## InGaAl2N4 (P-4m2)
DFT-PBE results
mean electron effective mass: 0.19 electron masses

## cubic cesium lithium chromate (F-43m), biaxial ε∥ = -3%, (111) plane
DFT-PBE results
mean electron effective mass: 3.49 electron masses

## tetragonal B2Te5 (I4/m)
LAK results
mean electron effective mass: 0.45 electron masses

## B2 thallium bromide
optB86b-vdW results
mean electron effective mass: 0.20 electron masses
observed: electron mass = 0.525 m_e (CsCl structure, polaron mass, R point)

## Cd2Zn2S3Se (P3m1)
DFT-PBEsol results
mean electron effective mass: 0.11 electron masses

## orthorhombic Ga4P3As (Amm2), at 1.5 GPa
DFT-PBE results
mean electron effective mass: 0.11 electron masses

## tetragonal CdInGaSe4 (I-4), biaxial ε∥ = -1.5%, (110) plane
DFT (r2SCAN) results
mean electron effective mass: 0.15 electron masses

## rhombohedral PbMgS2 (R3m)
DFT-PBE results
mean electron effective mass: 0.78 electron masses